DFT results

C on Si's site near the interface of SiO2 on 4H-SiC(11-20), 2.1 Å into the amorphous SiO2 from interface 2, at a site bonded to 4 O; HISS (remark: one site in one model; includes a wider rearrangement of the stack; involves a charge that breaks a bond of the interface's own; the same calculation in HSE06 missed its lab check); (0/-1) charge transition level above the VBM of 4H-SiC 2.11 eV
Si substituting for C close to the interface between Al2O3 and 4H-SiC(0001), 3.2 Å inside 4H-SiC from interface 2, where its C face (000-1) meets Al2O3, site bonded to 4 Si; TASK (remark: one site in one model; a metastable level in HSE06; the same calculation in HSE06 missed its lab check); (0/-1) charge transition level above the VBM of 4H-SiC 2.32 eV; (-1/-2) charge transition level above the VBM of 4H-SiC 1.67 eV